Calculations on the aqueous cleavage of the Zn-O bond of Zn(OH)(H2O)2-OZn(OH)(H2O)2 (a cluster model of an oxide of In, Ga, Zn or Sn, such as IGZO or ITO) by HF2⁻ with NH4⁺ (via initial addition of the incoming ligand to the metal, 1 M etchant as a preformed complex, 3 added explicit waters) with ωB97M-V/C-PCM//B3LYP-D4 (remark: this method missed its lab check; the change with temperature is unreliable; the metal has fewer neighbors than in many solids, so may react far more easily than its film; the metal may hold too few waters; ωB97M-V's barriers on metals are below measured ones; forms with a further bridge, which can be much lower, were left out) yield a log10(k_Eyring/s⁻¹) per bond at 80 °C with 1 mol/L pre-associated etchant of 6.0.

With B3LYP-D4/C-PCM, we obtain for the fourth intermediate in the aqueous cleavage of the Hf-N bond of Hf(NH2)3-NHHf(NH2)3 (a cluster model of a nitrogen-rich nitride of Hf) by H3PO4 (3 further explicit waters, etchant at 1 mol/L, a path on which the metal first binds the new group; at this point: with the bond whole and a new group other than water on the metal) a Hf-N bond distance (bond to the leaving group) of 2.324 Å.